compound  case  theory  remark  quadrupole coupling C_Q of ⁶⁷Zn [MHz]
underdense amorphous InGaZnO$_{4}$ of density 5.53 g/cm³  Zn atom (bonded to 4 O; to 5 O without the defect; 2.61 Å from the defect) at an O vacancy holding one H (charge +1; as H on metal; the missing O was bonded to 1 In, 1 Ga and 2 Zn; nearest metals Ga at 1.9 Å, Zn at 2.0 Å, In at 2.3 Å, Zn at 2.6 Å and Ga at 3.5 Å)  HSE06 on r2SCAN geometries  such values missed their lab check; a learned potential made the glass  -8.8